Simulation summary

When Au2Cs2SSe3 (No. 38) is calculated with HLE17, the electron band mass is 0.80 m_e.
When Mg2FeH6 (magnesium iron hexahydride) (No. 225) (at 20 GPa) is calculated with LDA, the electron band mass is 0.87 m_e.
When AuC2Cs (No. 131) is calculated with r²SCAN+SOC, the electron band mass is 0.38 m_e.
When CaLi2SSiTe3 (No. 8) is calculated with mBEEF (remark: doubtful: it relaxed to a cell whose proportions differ from the given one's by over 8%), the electron band mass is 0.45 m_e.
We ran PBEsol on BeSeTe3Zn3 (No. 8) and found that its electron band mass is 0.15 m_e.
We ran r2SCAN on MgSiO3 (R32) and found that its electron band mass is 0.40 m_e.
When AsSbSeTe2 (No. 12) is calculated with HSE06+D3(BJ), the electron band mass is 0.08 m_e.
When C3Si2Zr (No. 44) is calculated with PBEsol (remark: doubtful: the gap is so narrow that the bands may be inverted), the electron band mass is 0.32 m_e.
When BaCaLaNbO6 (Cm) is calculated with SG4, the electron band mass is 1.68 m_e.
When Tl3VSeS3 (R3m) is calculated with PBEsol (remark: doubtful), the electron band mass is 1.17 m_e.
When HgMg3S6Zn2 (No. 156) is calculated with PBEsol, the electron band mass is 0.19 m_e.
When LuNbO4 (lutetium orthoniobate) (No. 14) is calculated with r2SCAN (remark: doubtful), the electron band mass is 0.70 m_e.
We ran r2SCAN on Na2YBiTe2Se2 (P2/m) (remark: doubtful) and found that its electron band mass is 0.23 m_e.
When InKSTe (No. 9) is calculated with PBEsol, the electron band mass is 0.27 m_e.
When Br6RbSnY (No. 149) is calculated with vdW-DF2 (remark: doubtful), the electron band mass is 2.79 m_e.
We ran r2SCAN on BBa3O3Sb (No. 194) and found that its electron band mass is 0.89 m_e.
When KIF6 (potassium hexafluoroiodate(V)) (No. 148) is calculated with r2SCAN, the electron band mass is 2.60 m_e.
When Mg3S2Te4Zn3 (No. 8) is calculated with PBEsol, the electron band mass is 0.16 m_e.
We ran r²SCAN+SOC on BCu2GaSe4 (No. 82) and found that its electron band mass is 0.13 m_e.
When Cd3S4Se2Zn3 (No. 156) is calculated with TASK, the electron band mass is 0.20 m_e.
When GeO4Ti (No. 119) (-1.2% (001) biaxial strain) is calculated with PBEsol (remark: doubtful), the electron band mass is 1.05 m_e.
We ran MS0 on BSbO4 (F-43m) and found that its electron band mass is 0.50 m_e.
We ran HISS on Se3SnTeZn3 (No. 156) and found that its electron band mass is 0.82 m_e.
We ran PBEsol on Mg2TeO5 (Cmcm) and found that its electron band mass is 0.43 m_e.
When O8Pb6Si (No. 216) is calculated with WC, the electron band mass is 0.43 m_e.
When BeCdP4Sn2 (No. 82) is calculated with GLLB-SC (remark: doubtful), the electron band mass is 0.15 m_e.
We ran SOGGA on Ga2AlBN4 (P-42m) and found that its electron band mass is 0.29 m_e.
When MgY4Se7 (Cm) is calculated with mBEEF, the electron band mass is 0.55 m_e.
When MgPbS4Sr2 (No. 10) is calculated with mBEEF, the electron band mass is 0.42 m_e.
We ran rev-vdW-DF2 on ordered ZrS1.5Se0.5 (No. 6) and found that its electron band mass is 0.52 m_e.
We ran TM on MgMn2Se2Te (Imm2) (remark: not the ground state) and found that its electron band mass is 2.06 m_e.
When RbK3Na2P2 (P3m1) is calculated with PBEsol, the electron band mass is 0.13 m_e.